Computed values

| crystal | symmetry | system | theory | remark | result |
|---|---|---|---|---|---|
| Mg2Cd3S4Se | Imm2 | -0.75% biaxial strain in the (001) plane | BLYP | - | energy relative to the unstrained structure 0.495 meV per atom; average in-plane stress (tensile positive) -0.418 GPa |
| TiRu$_{2}$Ge | Fm$\bar{3}$m | +3.6% [110]/[001] shear strain | HSE06 | - | energy relative to the unstrained structure 7.946 meV per atom; shear stress 5.208 GPa |
| Mg$_{2}$Hg$_{2}$S$_{3}$Se | R3m | (11$\bar{2}$0)-plane biaxial strain: -2% | MACE-MPA-0 (machine-learned potential) | - | energy relative to the unstrained structure 4.818 meV per atom; average in-plane stress (tensile positive) -1.465 GPa |
| RhAsSe | P2$_{1}$3 | (111)-plane biaxial strain: +0.75% | PBEsol | - | energy relative to the unstrained structure 1.594 meV per atom; average in-plane stress (tensile positive) 1.946 GPa |
| InP | - | ε_[110] = +0.8%, uniaxial | r2SCAN | - | energy relative to the unstrained structure 0.471 meV per atom; applied uniaxial stress (σ > 0 for tension) 0.730 GPa |
| In4S4TeSe | Imm2 | +1.5% shear strain between [010] and [001] | LDA | - | energy relative to the unstrained structure 0.286 meV per atom; shear stress 0.208 GPa |
| Cs2HfBr5I | I4mm | -2% uniaxial strain along [110] | PBEsol | - | energy relative to the unstrained structure 0.530 meV per atom; applied uniaxial stress (σ > 0 for tension) -0.228 GPa |
| chalcopyrite CuBSe$_{2}$ | I$\bar{4}$2d | (001)-plane biaxial strain: +1.5% | r2SCAN+D3(BJ) | - | energy relative to the unstrained structure 3.193 meV per atom; average in-plane stress (tensile positive) 1.999 GPa |
| ZrSi$_{2}$C$_{3}$ | Imm2 | ε_[010] = -1.5%, uniaxial | AM05 | - | energy relative to the unstrained structure 1.673 meV per atom; applied uniaxial stress (σ > 0 for tension) -2.866 GPa |
| LaPtSn | P$\bar{6}$m2 | -3.6% (11$\bar{2}$0) biaxial strain, out-of-plane dimension fixed | PET-MAD-S 1.6 (machine-learned potential) | - | energy relative to the unstrained structure 33.56 meV per atom; average in-plane stress (tensile positive) -6.498 GPa |
| CsKIn$_{2}$Pb$_{2}$ | P4mm | +1.12% [100]/[001] shear strain | r2SCAN | - | energy relative to the unstrained structure 0.077 meV per atom; shear stress 0.057 GPa |
| 1T-HfSe$_{2}$ | - | under uniaxial strain of +1.6% in the [1$\bar{1}$00] direction, other dimensions fixed | LDA | - | energy relative to the unstrained structure 1.858 meV per atom; applied uniaxial stress (σ > 0 for tension) 1.985 GPa |
| AlB$_{4}$N$_{5}$ | Imm2 | (001)-plane biaxial strain: +1% | PBEsol | - | energy relative to the unstrained structure 2.604 meV per atom; average in-plane stress (tensile positive) 6.459 GPa |
| AgAuSn8 | C222 | -2% biaxial strain in the (100) plane | HSE06 | doubtful | energy relative to the unstrained structure 5.926 meV per atom |
| anatase TiO$_{2}$ | - | (001)-plane biaxial strain: -1.6% | GFN1-xTB (tight binding) | - | energy relative to the unstrained structure 3.596 meV per atom; average in-plane stress (tensile positive) -3.499 GPa |
| alpha-Ga$_{2}$O$_{3}$ | R$\bar{3}$c | ε_[1$\bar{1}$00] = +3%, uniaxial | r2SCAN | - | energy relative to the unstrained structure 7.583 meV per atom; applied uniaxial stress (σ > 0 for tension) 8.204 GPa |
| α-PbO | - | (110)-plane biaxial strain: -1.5% | optB88-vdW | - | energy relative to the unstrained structure 3.063 meV per atom; average in-plane stress (tensile positive) -1.370 GPa |
| Mg$_{2}$ScTaO$_{6}$ | R3 | +1.5% (0001) biaxial strain, out-of-plane dimension fixed | PBEsol | - | energy relative to the unstrained structure 6.305 meV per atom; average in-plane stress (tensile positive) 5.959 GPa |
| CaBi$_{2}$HfO$_{6}$ | R3 | -3.6% (0001) biaxial strain, out-of-plane dimension fixed | PBEsol | doubtful: two programs disagree under PBEsol | energy relative to the unstrained structure 39.35 meV per atom |
| Ba3Sr3As2PBr3 | Cm | +3.6% biaxial strain in the (010) plane | r2SCAN | - | energy relative to the unstrained structure 14.96 meV per atom; average in-plane stress (tensile positive) 1.767 GPa |
| Ca$_{2}$SnTe$_{3}$ | Immm | ε_[010] = -1%, uniaxial | r2SCAN | - | energy relative to the unstrained structure 1.056 meV per atom; applied uniaxial stress (σ > 0 for tension) -1.055 GPa |
| MgO$_{2}$ | Pa$\bar{3}$ | -3% (001) biaxial strain, out-of-plane dimension fixed | r2SCAN+rVV10 | - | energy relative to the unstrained structure 21.99 meV per atom; average in-plane stress (tensile positive) -12.87 GPa |
| ZrGeO$_{4}$ | Cmmm | (001)-plane biaxial strain: +3% | MACE-MPA-0 (machine-learned potential) | - | energy relative to the unstrained structure 18.73 meV per atom; average in-plane stress (tensile positive) 8.326 GPa |
| GeBi$_{2}$SeTe$_{3}$ | R3m | (11$\bar{2}$0)-plane biaxial strain: +1.2% | r2SCAN+rVV10 | - | energy relative to the unstrained structure 1.756 meV per atom; average in-plane stress (tensile positive) 0.730 GPa |